| compound | case | functional | remark | NQCC C_Q for ¹⁷O [MHz] | EFG asymmetry parameter η |
|---|---|---|---|---|---|
| low-density a-InGaZnO4 (ρ = 5.53 g/cm³) | O atom (bonded to 2 In, 1 Ga and 1 Zn; 3.10 Å from the defect) at an O vacancy (charge +2; the missing O was bonded to 1 In, 1 Ga and 1 Zn; nearest metals Zn at 2.4 Å, In at 2.5 Å, Ga at 2.7 Å, Zn at 3.0 Å and In at 3.2 Å) | r²SCAN | such values missed their lab check; a learned potential made the glass | -2.89 | 0.73 |